DFT results

CN on Ni-terminated delta-Ni2Si(100), cell setting b < a < c, slab cell with a surface area of 1.05 nm²
functional: RPBE//rev-vdW-DF2
remark: not checked against measurements; the surface itself rearranges; at best metastable in rev-vdW-DF2
E_f/adsorbate (mean) at 9.6 per nm², gas references CH4, NH3 and H2: 3.49 eV

Y2Ir3Ge5 (Ibam), r2SCAN-optimized geometry with lattice parameters c < a < b
functional: DFT-HSE06
⟨vF⟩: 4.62 ×10⁵ m/s

alpha-quartz SiO2 (P3221), Ir on Si's site, charge +2, spin 1/2, about C2 symmetry
functional: DFT-HSE06
total spin-up minus spin-down population of the Ir atoms: 0.48 electrons
total spin-up minus spin-down population of the O atoms: 0.52 electrons
total spin-up minus spin-down population of the Si atoms: 0.01 electrons

gaseous HfCl3(NCO)⁻, doublet, anion of: trichloro(isocyanato)hafnium
functional: ωB97X-D3(BJ)
ZPE: 0.432 eV
lowest normal-mode frequency (harmonic): 27 cm-1
highest harmonic vibrational frequency: 2321 cm-1

layered hexagonal (held flat) GaN with In on 25% of the cation sites, stress-free, one quasi-random Ga36In12N48 cell
functional: DFT-r2SCAN
remark: not checked against measurements
relative energy with respect to the wurtzite phase: 444.8 meV per formula unit

F_O in low-density a-InGaZnO4 (4.75 g/cm³), original local environment of the O site: 1 Ga at 1.88 Å, 1 Zn at 2.01 Å, 2 In at 2.26 and 2.45 Å
functional: DFT-HSE06
remark: a learned potential made the glass; not checked against measurements; one site in one model
O vacancy filling energy relative to ½F2 (q = 0 empty, q = +1 filled, EF at the CBM, negative if exothermic): -4.57 eV
O vacancy filling energy relative to ½F2 (q = +2 empty, q = +1 filled, EF at the CBM, negative if exothermic): -4.71 eV

Si(100)-p(2×2) with tilted dimers and no adsorbates, reaction SiMe3(NMe2) → SiMe3* + NMe2* (dissociative adsorption), in-plane supercell area 1.18 nm²
functional: RPBE//r²SCAN+rVV10
remark: r2SCAN+rVV10 missed its lab check on barriers
energy barrier measured from the adsorbed state: 0.63 eV
transition state energy with respect to the isolated reactants: 0.44 eV
Ea,rev: 1.66 eV

gas-phase dissociative ionization e⁻ + ZrCl3(NHMe) → ZrCl2(NHMe) + Cl⁺ + 2 e⁻
functional: PBE0-D3(BJ)//ωB97X-D3(BJ)
remark: not checked against measurements
thermodynamic energy threshold E_thr at 0 K: 17.93 eV

reaction MoO(Cp)* → Mo(Cp)* + O* on Mo(110)
functional: harmonic transition-state theory on optB88-vdW//rev-vdW-DF2
remark: the same calculation in rev-vdW-DF2 missed its lab check on barriers; the barrier may be too low, as DFT didn't follow the whole path
200 °C forward rate constant, log10(k/s⁻¹): 6.4
300 °C forward rate constant, log10(k/s⁻¹): 7.4
400 °C forward rate constant, log10(k/s⁻¹): 8.2
log₁₀(k_−1/s⁻¹), reverse step, per site with θ = 1 for each reacting adsorbate, T = 300 °C: 6.7

removal of one fluorine atom from an isolated CH2FCF3 molecule to leave CH2FCF2, parent molecule: 1,1,1,2-tetrafluoroethane
functional: PBE0-D3(BJ)//ωB97X-D3(BJ)
remark: not checked against measurements
BDE(0 K): 5.20 eV

monoclinic hafnia, B in an interstitial position, net spin moment: 1 μB for charge +2, 0 μB for charge +1, metastable defect configuration for charge +2
functional: r²SCAN + one-dimensional multiphonon theory with HSE06 coupling
remark: one charge is never the lowest (negative U); other routes probably dominate; such values missed their lab check badly, and real capture can be far faster
direct non-radiative multiphonon capture cross-section for electrons at 300 K, defect initially in charge state +2: 2.2e-15 cm²

acetylacetone (enol) adsorbed on Si0.5Ge0.5(100)-(2×1), with one H on each dimer atom, undissociated, 0.82 molecules/nm²
functional: RPA+rSE@PBEsol//r²SCAN+rVV10
remark: not checked against measurements; one random arrangement of the alloy; at best metastable, as a reacted form is lower in r2SCAN+rVV10
E_ads (negative for stable adsorption): -0.49 eV

the reaction C2H5* → CH3* + CH2* on Al/Rh-terminated RhAl(110)
functional: harmonic transition-state theory on r²SCAN+rVV10//rev-vdW-DF2
remark: the same calculation in rev-vdW-DF2 missed its lab check on barriers
200 °C forward rate constant, log10(k/s⁻¹): -0.8
300 °C forward rate constant, log10(k/s⁻¹): 1.5
400 °C forward rate constant, log10(k/s⁻¹): 3.1
log₁₀(k_−1/s⁻¹), reverse step, per site with θ = 1 for each reacting adsorbate, T = 300 °C: 4.4

wurtzite GaN containing 4.17 at.% yttrium relative to total cations, zero stress, one Ga46Y2N48 SQS supercell, best unconstrained minimum-energy path found for switching 48 f.u.
functional: DFT-PBEsol
remark: not checked against measurements
transition-state energy for polarization switching, relative to the initial polar state: 105.4 meV per formula unit

hydroxylated α-Al2O3(0001) surface with 15.3 bridging OH groups per nm², band of the bend of OH bonded to two Al (the highest in wavenumber of 3 such; 3 modes per cell) at the reacting site before the step O-H* + SiMe3(NMe2) → O-SiMe3* + HNMe2, 1.4 nm² per periodic cell
functional: DFT-PBEsol
remark: not checked against measurements
integrated IR absorption intensity per cell, polarised along the surface normal: 26 km/mol

F-covered monoclinic ZrO2(-111), 18.0 F atoms/nm², reaction Zr* + 4 F* + Zn(C2H5)2(g) → Zr vacancy + ZrF3(C2H5)(g) + ZnF(C2H5)(g) at a top Zr atom (originally bonded to already come out onto the surface, 6.4 Å from its site, and has 6 F), reconstructed surface, 1.33 nm² cell
functional: ωB97M-V//r²SCAN+rVV10
remark: r2SCAN+rVV10 missed its lab check on which materials etch; the surface has many rebuilt forms, and lower ones may exist; the surface is metastable, as it has a lower form
ΔE_overall per atom removed: 3.68 eV

monolayer MoS2, with one top S in 16 missing, etch step CCl4(g) → CCl3 (near the surface, with no covalent bond to it) + Cl (on 3 Mo) (CCl4 breaking its C-Cl bond), 1.40 nm² slab cell
functional: r²SCAN+rVV10
remark: not checked against measurements
binding energy of the reactant on the surface before reaction (negative if bound): -0.40 eV

the gas-phase dissociation HSCH2CH2SH⁺ → HSCHCH2SH⁺ (rearranged) + H, parent molecule: 1,2-ethanedithiol
functional: ωB97M-V//ωB97X-D3(BJ)
remark: not checked against measurements
dissociation energy at 0 K: 2.25 eV

wurtzite GaN containing 8.33 at.% indium relative to total cations, zero stress, one Ga44In4N48 special quasirandom structure (SQS)
functional: DFT (LDA)
remark: not checked against measurements
static dielectric constant perpendicular to c at fixed strain: 10.01
static relative permittivity εr along c at constant strain: 11.05

shorted capacitor of wurtzite Al0.67Sc0.33N (0001) on Ti-ended TiN(111) and under Ru(0001), 8 cation planes thick, ordered alloy with zigzag chains of the rarer cation, rock-salt TiN and hcp Ru strained to fit the film, abrupt single-domain model, at the top electrode
functional: RPBE on r²SCAN+rVV10 geometries
remark: the same calculation in r2SCAN+rVV10 missed its lab check; the bottom electrode is strained by up to 5.6%; includes any change in the interface's bonding
ΔφBn on switching P from pointing toward the electrode to pointing away from it: -0.04 eV

aqueous reaction of HF2⁻ and NH4⁺ with Si(NH2)3-NHSiH3 (a model cluster for Si3N4) that breaks the Si–N bond, 3 additional explicit water molecules, 1 M preassociated etchant, associative pathway
functional: ωB97M-V/C-PCM//B3LYP-D4
remark: this method missed its lab check
Gibbs energy change ΔG for forming the prereaction complex from the separated reactants at 25 °C: 22.7 kJ/mol
relative Gibbs energy of TS1 (Si-F formation, 25 °C, separated reactants taken as zero): 36.0 kJ/mol
Gibbs free energy of the first intermediate (adduct) relative to the separated reactants at 25 °C: -25.1 kJ/mol
Gibbs free energy of the second intermediate (adduct) relative to the separated reactants at 25 °C: 3.7 kJ/mol
ΔG‡ for H transfer via TS3 measured from the separated reactants at 25 °C: 13.8 kJ/mol
ΔG(INT3, adduct) vs. separated reactants at 25 °C: 15.5 kJ/mol

gas-phase reaction HfCpCl3 + HOSiH2OSiH2OH → Hf(OSiH2OSiH2OH)Cl3 + CpH, second reactant: a molecular model of a pair of neighbouring silanols; surface modeled: silica
functional: ωB97X-D3(BJ)
remark: the new group bends back onto the metal, which a surface may not allow
d(Hf–O) of the new bond in the first product: 1.93 Å
Mayer bond order (MBO) of the newly formed Hf–O bond in the first product: 1.04
d(H–O) of the new bond in the first product: 0.97 Å
Mayer bond order (MBO) of the newly formed H–O bond in the first product: 0.90
q_Hf (Hirshfeld, product 1): 0.69 e

MoSi2-type Ti2Pd (I4/mmm), crystal structure from r2SCAN
functional: r²SCAN + Boltzmann transport with a constant mean free path
remark: this method missed its lab check; the bands' parts of the mean Hall coefficient nearly cancel, so unequal scattering could change even its sign
ordinary Hall coefficient R0 at 295 K in a weak field parallel to a (negative for electron-like carriers): 0.617 ×10⁻¹⁰ m³/C
low-field ordinary Hall coefficient RH at 295 K for B ∥ c: -0.287 ×10⁻¹⁰ m³/C
direction-averaged initial slope dρ_H/dB of the ordinary Hall resistivity at 295 K (negative if electron-like): 0.316 ×10⁻¹⁰ m³/C

cleavage of the Si–Ge bond by aqueous HF2⁻ in the Si(GeH3)(OH)2-GeH3 cluster model of SiGe, no further explicit waters, etchant at 1 mol/L, associative path
functional: PBE0-D3(BJ)/SMD//B3LYP-D4
remark: this method missed its lab check; with so few waters the separated reactants lie too high, so the etchant seems too reactive
Gibbs energy change ΔG for forming the prereaction complex from the separated reactants at 25 °C: -3.9 kJ/mol
relative Gibbs energy of TS1 (Si-F formation, 25 °C, separated reactants taken as zero): 41.2 kJ/mol
Gibbs free energy of the first intermediate (adduct) relative to the separated reactants at 25 °C: 19.6 kJ/mol
ΔG‡(TS2) with respect to the separated reactants for Si–Ge bond scission at 25 °C: 25.1 kJ/mol
Gibbs free energy of the second intermediate (bond cleaved, new group on the central atom) relative to the separated reactants at 25 °C: 13.7 kJ/mol
ΔG(separated reactants → TS3) at 25 °C with 2 H transfers in TS3: 10.0 kJ/mol